{"compound": "KH2OBrCl2", "space_group": "#7", "method": "MS2", "remark": "doubtful: it includes the strain energy of another functional's geometry", "energy of mixing from KH2OBr3 and KH2OCl3 in the Pc structure [meV/atom]": -44.67}